DFT results

Calculations on Yb5Pd2 (space group C2/c) with r2SCAN yield an electric field gradient Vzz at Pd of 4.51 ×10²¹ V/m², a palladium electric field gradient (EFG) asymmetry parameter of 0.28, a magnitude of e²qQ/h at the Pd site of 72.0 MHz and a highest-frequency Pd NQR line of 21.3 MHz. Calculations on C1 Hf4 N1 Zn2 (space group P-3m1, #164) with r2SCAN yield an electric field gradient Vzz at Zn of -12.3 ×10²¹ V/m², a zinc electric field gradient (EFG) asymmetry parameter of 0.00, a magnitude of e²qQ/h at the Zn site of 36.3 MHz, a highest-frequency Zn NQR line of 10.9 MHz, an electric field gradient Vzz at C of 0.29 ×10²¹ V/m² and a carbon electric field gradient (EFG) asymmetry parameter of 0.00. Calculations on SrRhSb (space group Pnma) with r2SCAN yield an electric field gradient Vzz at Sr of 2.52 ×10²¹ V/m², a strontium electric field gradient (EFG) asymmetry parameter of 0.38, a magnitude of e²qQ/h at the Sr site of 18.6 MHz, a highest-frequency Sr NQR line of 3.06 MHz, an electric field gradient Vzz at Rh of 6.22 ×10²¹ V/m² and a rhodium electric field gradient (EFG) asymmetry parameter of 0.21. With r2SCAN, we obtain for B4 Be1 Sc1 (space group Pbam, #55) an electric field gradient Vzz at Sc of -0.68 ×10²¹ V/m², a scandium electric field gradient (EFG) asymmetry parameter of 0.02, a magnitude of e²qQ/h at the Sc site of 3.60 MHz, a highest-frequency Sc NQR line of 0.771 MHz, an electric field gradient Vzz at Be of -0.04 ×10²¹ V/m² and a beryllium electric field gradient (EFG) asymmetry parameter of 0.61. With r2SCAN+rVV10, we obtain for KCuInCl5 (space group C2/c) an electric field gradient Vzz at K of 2.30 ×10²¹ V/m², a potassium electric field gradient (EFG) asymmetry parameter of 0.30, a magnitude of e²qQ/h at the K site of 3.35 MHz, a highest-frequency K NQR line of 1.70 MHz, an electric field gradient Vzz at Cu of 0.89 ×10²¹ V/m² and a copper electric field gradient (EFG) asymmetry parameter of 0.84. Calculations on Br6 Cu2 Pb1 Tl2 (space group C2/m, #12) with r2SCAN+rVV10 yield an electric field gradient Vzz at Tl of -4.93 ×10²¹ V/m², a thallium electric field gradient (EFG) asymmetry parameter of 0.04, an electric field gradient Vzz at Pb of -7.44 ×10²¹ V/m², a lead electric field gradient (EFG) asymmetry parameter of 0.47, an electric field gradient Vzz at Cu of 9.84 ×10²¹ V/m² and a copper electric field gradient (EFG) asymmetry parameter of 0.05. Calculations on As3 Cu5 Sr1 (space group Cmcm, #63) with r2SCAN yield an electric field gradient Vzz at Sr of 0.97 ×10²¹ V/m², a strontium electric field gradient (EFG) asymmetry parameter of 0.07, a magnitude of e²qQ/h at the Sr site of 7.16 MHz and a highest-frequency Sr NQR line of 1.19 MHz. Calculations on Ga1 Mg3 (space group Pm-3m, #221) with r2SCAN yield an electric field gradient Vzz at Mg of -0.25 ×10²¹ V/m², a magnesium electric field gradient (EFG) asymmetry parameter of 0.00, a magnitude of e²qQ/h at the Mg site of 1.21 MHz, a highest-frequency Mg NQR line of 0.362 MHz and an electric field gradient Vzz at Ga of 0.00 ×10²¹ V/m².